Calculated properties

Formula  System  Method  Remark  Nuclear quadrupole coupling constant C_Q of ¹⁷O [MHz]
amorphous InGaZnO₄  O atom (bonded to 1 Ga and 3 Zn; 3.10 Å from the defect) at an O vacancy (charge 0; the missing O was bonded to 2 In, 1 Ga and 1 Zn; nearest metals Ga at 1.4 Å, In at 2.0 Å, Zn at 2.5 Å, In at 2.7 Å and Zn at 3.2 Å)  LAK on r2SCAN geometries  such values missed their lab check; a learned potential made the glass  -3.82